DFT results

Compound; Space group; System; Functional; Remark; ¹⁷O NQCC [MHz]; Local spin population from Voronoi analysis [electrons]
alpha-quartz SiO2; P3221; As on Si's site next to Mg on Si's site, charge 0, spin 1/2, about C1 symmetry, nucleus: O with 1 Si at 1.61 Å and 1 Mg at 1.90 Å, with the most spin; r2SCAN on HSE06 geometries; HSE06, which gave the structure, may spread the hole too far; -8.39; 0.526